Simulation summary

amorphous In-Ga-Zn-O (In:Ga:Zn = 3:1:1), O atom (bonded to 2 In and 2 Zn; 2.97 Å from the defect) at an O vacancy holding one H (charge +1; as H on metal; the missing O was bonded to 3 In and 1 Zn; nearest metals In at 2.1 Å, In at 2.2 Å, Zn at 2.6 Å, In at 2.7 Å and Zn at 2.9 Å) by LAK on r²SCAN geometries (remark: such values missed their lab check; a learned potential made the glass) => electric quadrupole coupling constant C_Q of the O-17 nucleus 3.14 MHz
a-In-Zn-O (cation ratio In:Zn = 1:3), O atom (bonded to 3 In; 3.86 Å from the defect) at interstitial H (charge +1; as a hydroxyl; nearest metals Zn at 2.4 Å, Zn at 2.5 Å, Zn at 2.7 Å, In at 2.8 Å and Zn at 3.0 Å) by LAK on r²SCAN geometries (remark: such values missed their lab check; a learned potential made the glass) => electric quadrupole coupling constant C_Q of the O-17 nucleus 3.98 MHz
a-In-Ga-O (cation ratio In:Ga = 1:2), O atom (bonded to 1 In and 2 Ga; 3.19 Å from the defect) at an O vacancy holding one H (charge -1; as H on metal; the missing O was bonded to 2 Ga; nearest metals Ga at 1.4 Å, Ga at 1.7 Å, Ga at 2.6 Å, In at 2.9 Å and In at 3.5 Å) by LAK on r²SCAN geometries (remark: such values missed their lab check; a learned potential made the glass; metals trap two of the electrons, and in HSE06 such forms are almost never as stable as charge +1) => electric quadrupole coupling constant C_Q of the O-17 nucleus 4.99 MHz
a-Ga-Zn-O (cation ratio Ga:Zn = 5:1), O atom (neighbours Ga at 1.87 Å (which has 4 O), Ga at 1.88 Å (4 O), Zn at 1.93 Å (4 O); 2.53 Å from the defect) at an O vacancy (charge 0; the missing O was bonded to 2 Ga and 1 Zn; nearest metals Ga at 1.6 Å, Ga at 1.6 Å, Zn at 2.3 Å, Ga at 2.9 Å and Ga at 3.2 Å) by r²SCAN (remark: such values missed their lab check; a learned potential made the glass) => electric quadrupole coupling constant C_Q of the O-17 nucleus 5.67 MHz, asymmetry parameter of the nuclear quadrupole interaction 0.37
amorphous In-Ga-Zn oxide (In:Ga:Zn = 1:3:6), O atom (bonded to 1 In, 1 Ga and 1 Zn; 2.10 Å from the defect) at interstitial H (charge -1; as a hydroxyl; nearest metals Zn at 2.6 Å, Zn at 2.7 Å, Zn at 2.9 Å, Ga at 3.0 Å and In at 3.2 Å) by r²SCAN (remark: such values missed their lab check; a learned potential made the glass; it may ionize in a larger cell; metals trap two of the electrons, and in HSE06 such forms are almost never as stable as charge +1) => electric quadrupole coupling constant C_Q of the O-17 nucleus 2.80 MHz, asymmetry parameter of the nuclear quadrupole interaction 0.62
amorphous In-Ga-Zn oxide (In:Ga:Zn = 10:1:1), O atom (bonded to 3 In and 1 Zn; 3.51 Å from the defect) at interstitial H (charge -1; as a hydroxyl; nearest metals Ga at 2.7 Å, Zn at 2.7 Å, In at 2.8 Å, In at 3.0 Å and In at 3.2 Å) by HSE06 on r²SCAN geometries (remark: such values missed their lab check; a learned potential made the glass; it may ionize in a larger cell; metals trap two of the electrons, and in HSE06 such forms are almost never as stable as charge +1; includes a lasting rearrangement of the glass) => electric quadrupole coupling constant C_Q of the O-17 nucleus -1.53 MHz
amorphous In-Zn oxide (In:Zn = 1:5), O atom (bonded to 3 Zn; to 4 Zn without the defect; 3.20 Å from the defect) at an O vacancy holding one H (charge +1; as H on metal; the missing O was bonded to 4 Zn; nearest metals Zn at 1.9 Å, Zn at 2.0 Å, Zn at 2.1 Å, Zn at 2.1 Å and Zn at 3.5 Å) by LAK on r²SCAN geometries (remark: such values missed their lab check; a learned potential made the glass) => electric quadrupole coupling constant C_Q of the O-17 nucleus 4.18 MHz
a-In-Ga-O (cation ratio In:Ga = 2:1), O atom (bonded to 2 In and 1 Ga; 3.80 Å from the defect) at interstitial H (charge -1; as H on metal; nearest metals In at 1.8 Å, In at 2.0 Å, Ga at 2.7 Å, In at 3.5 Å and In at 3.6 Å) by HSE06 on r²SCAN geometries (remark: such values missed their lab check; a learned potential made the glass; usually not the lowest form at this charge; includes a lasting rearrangement of the glass) => electric quadrupole coupling constant C_Q of the O-17 nucleus 5.47 MHz
amorphous In-Ga-Zn-O (In:Ga:Zn = 1:2:1), O atom (bonded to 2 In and 1 Ga; 2.97 Å from the defect) at an O vacancy (charge 0; the missing O was bonded to 1 In and 2 Ga; nearest metals Ga at 1.5 Å, Ga at 1.8 Å, In at 2.9 Å, In at 2.9 Å and Zn at 3.2 Å) by LAK on r²SCAN geometries (remark: such values missed their lab check; a learned potential made the glass) => electric quadrupole coupling constant C_Q of the O-17 nucleus 4.13 MHz
amorphous In-Ga-Zn oxide (In:Ga:Zn = 1:4:1), O atom (bonded to 1 Ga and 2 Zn; 1.92 Å from the defect) at interstitial H (charge +1; as a hydroxyl; nearest metals Ga at 2.4 Å, Zn at 2.5 Å, In at 2.6 Å, In at 2.8 Å and Zn at 3.4 Å) by HSE06 on r²SCAN geometries (remark: such values missed their lab check; a learned potential made the glass) => electric quadrupole coupling constant C_Q of the O-17 nucleus -2.80 MHz
amorphous In-Ga-Zn-O (In:Ga:Zn = 4:1:1), O atom (neighbours Ga at 1.83 Å (which has 4 O), In at 2.15 Å (4 O), In at 2.15 Å (5 O); 2.47 Å from the defect) at interstitial H (charge -1; as H on metal; nearest metals In at 1.9 Å, In at 2.0 Å, In at 2.7 Å, In at 2.9 Å and In at 3.5 Å) by LAK on r²SCAN geometries (remark: such values missed their lab check; a learned potential made the glass; usually not the lowest form at this charge) => electric quadrupole coupling constant C_Q of the O-17 nucleus 3.57 MHz, asymmetry parameter of the nuclear quadrupole interaction 0.55
amorphous Ga-Zn oxide (Ga:Zn = 1:1), O atom (bonded to 2 Ga and 1 Zn; 3.59 Å from the defect) at interstitial H (charge +1; as a hydroxyl; nearest metals Ga at 2.4 Å, Ga at 2.5 Å, Ga at 2.6 Å, Zn at 2.9 Å and Zn at 3.1 Å) by LAK on r²SCAN geometries (remark: such values missed their lab check; a learned potential made the glass; includes a lasting rearrangement of the glass) => electric quadrupole coupling constant C_Q of the O-17 nucleus 4.91 MHz